Calculated properties

formula, symmetry, case, functional, remark, result, measured
monoclinic Pt3 Si1, C2/m, -, PET-OMat-S (machine-learned potential), -, mean atomic volume 15.2 A^3/atom, -
cubic As1 Cr2, Fm-3m, -, HSE06 hybrid DFT, not the ground state, theoretical energy gap 0.00 eV, -
orthorhombic Ni2 Se1 Te1 Y7, Imm2, -0.5% [001] uniaxial strain, HSE06 hybrid DFT, -, mean atomic volume 25.6 A^3/atom, -
monoclinic SnO2 (stannic oxide), C2/m, -, PBEsol+D3, -, theoretical minimum direct band gap 1.521 eV, "SnO2 (tetragonal, P42/mnm): band gap 3.6 eV"
tetragonal Au7 Ni1, I4/mmm, -, DFT-LDA, doubtful: it includes the strain energy of another functional's geometry, formation energy per atom 0.05 eV per atom, -
Ta6AlGaP, P-6, on the lattice of Zr6AlGaP, r²SCAN+D3(BJ), -, "near-Fermi-level density of states (DOS, window half-width ≈ 0.2 eV) 0.596 states/eV per atom", -
triclinic Cd2 Hg2 S2 Se1 Te1, P1, -, Stillinger-Weber (force field), -, mean atomic volume 27.7 A^3/atom, -
C3H7NO2, P-1, at 1 GPa, HSE06+D3, doubtful: two programs disagree under rVV10, unit-cell parameter c 6.978 Å, -
triclinic Hf1 Mg2 N4 Ti1, P1, -, r2SCAN meta-GGA, -, mean atomic volume 10.5 A^3/atom, -
Ta8Hg, I4/mmm, -, PET-MAD-S 1.6 (machine-learned potential), -, mean atomic volume 18.2 A^3/atom, -
orthorhombic Mg1 O4 Y2, Cmce, -, HSE06 hybrid DFT, -, mean atomic volume 12.2 A^3/atom, -
monoclinic Ag1 Cu2, C2/m, -, optB86b-vdW, doubtful: it includes the strain energy of another functional's geometry, energy per atom referenced to the P63/mmc structure -107.8 meV/atom, -
Pb5CdSeTe5, P3m1, -1.6% biaxial strain in the (0001) plane, PET-OMAD-S (machine-learned potential), -, energy difference ΔE with respect to the unstrained lattice 2.394 meV/atom; mean in-plane stress σ_∥ (positive = tensile) -0.775 GPa, -
tetragonal Al1 Cu4, I4/m, -, MS-PBEl, -, "near-Fermi-level density of states (DOS, window half-width ≈ 0.2 eV) 0.288 states/eV per atom", -
monoclinic Au6 Hf1 Mn1, C2/m, +3.6% [010] uniaxial strain, optB88-vdW, -, "near-Fermi-level density of states (DOS, window half-width ≈ 0.2 eV) 0.442 states/eV per atom; spin polarization near the Fermi level -14.52 %; maximum local spin moment 3.926 μB", -
tetragonal At6 K2 Te1, I4/m, -, HSE06 hybrid DFT, -, conduction-band effective mass 0.42 mₑ, -